DFT results

monoclinic Rb3Fe3Cl13 in P2 by r²SCAN+rVV10 => ΔHf -1.48 eV per atom
tetragonal Na2HgGeTe4 in I-42m by HSEsol => ΔHf -0.50 eV per atom
tetragonal TiTaN2 in I4_1/amd by DFT (r2SCAN) => ΔHf -1.50 eV per atom
Os9Zn2B8 in R3m by DFT-PBE => ΔHf -0.17 eV per atom